Computed values

According to PBE, tetragonal AlFeCoNi (I4/mmm) has a calculated band gap of 0.00 eV.
According to PBEsol, orthorhombic MgHg3ZnTe5 (Imm2) has an incompressibility of 42 GPa.
At the rSCAN level, a two-dimensional structure of BN shows a valence band maximum below the vacuum level of 6.09 eV.
At the PET-OMAD-S (machine-learned potential) level, Hf at the vanadium position (3-fold site) in orthorhombic V5B2Si (Fmmm) (1 in every 20 substituted) shows a substitution energy E_sub of 0.88 eV.
According to PBEsol, the (100) surface of θ-Al2O3 (C2/m) (5.8 Å film) has a valence band maximum below the vacuum level of 7.04 eV.
According to PBE, the (110) surface plane of zinc blende GaAs (F-43m) (22.4 Å thick film) has a surface energy per unit area of 0.57 J/m^2. In the lab, it shows a surface energy of 0.86 J/m² (zinc-blende, (110) face).
According to PBEsol, Sn3Si4Ge (Cm) (remark: doubtful: it includes the strain energy of another functional's geometry) has an alloy formation enthalpy from the Cm parent compounds Sn3Ge5 and Sn3Si5 of 4.061 meV/atom.
At the optB88-vdW level, Zn at the Al position in Heusler NbRu2Al (1 in every 8 substituted) shows a density of electronic states g(E) within roughly 0.4 eV on either side of the Fermi level of 0.266 states/eV per atom.
According to LDA, tetragonal BaSrF4 (P4/mmm) (remark: doubtful: it includes the strain energy of another functional's geometry) has an alloy formation enthalpy from the Fm-3m parent compounds BaF2 and SrF2 of 15.41 meV/atom.
According to HSE06@PBE, the (10-10) surface of CsTlI2 (P-3m1) (9.0 Å film) has a valence band maximum below the vacuum level of 6.05 eV.
According to PBE, the (100) surface plane of tetragonal Ni3Fe (I4/mmm) (3.5 Å thick film) has a mean NN distance of 2.407 Å, a vertical distance between the film's topmost and bottommost nuclei of 1.667 Å and a separation of the closest pair of atoms of 2.405 Å.
According to PET-OMat-S (machine-learned potential), monoclinic Fe2InSb (P2_1) has a VRH shear modulus G of 19.07 GPa, a VRH Young's modulus of 51.83 GPa, a Poisson's ratio (Hill) of 0.359, an aggregate compressional wave velocity V_P of 3.247 km s⁻¹, an isotropic aggregate V_S of 1.523 km s⁻¹ and a Debye temperature from elastic wave velocities of 196.3 K.
According to rVV10, a two-dimensional structure of orthorhombic Cu2SO4 (Fddd) (layer count 3) has a valence band maximum below the vacuum level of 5.39 eV.
According to WC, In at the Ge position in monoclinic La2Mn3Ir3Ge4 (P2/m) (25% In-doped) has a density of electronic states g(E) within roughly 0.4 eV on either side of the Fermi level of 0.670 states/eV per atom, a spin polarisation in the vicinity of the Fermi level of -39.12 %, a net μ_spin per cell of 7.683 μ_B and a maximum local spin moment of 2.765 μ_B.
According to PBEsol, the (100) surface plane of tetragonal KLi2PS4 (I-42m) (13.0 Å thick film) has a valence band maximum below the vacuum level of 5.67 eV.
At the r2SCAN level, the (001) surface plane of orthorhombic PtSn4 (Ccce) (12.8 Å thick film) shows a mean NN distance of 2.706 Å, a vertical distance between the film's topmost and bottommost nuclei of 11.64 Å and a separation of the closest pair of atoms of 2.649 Å.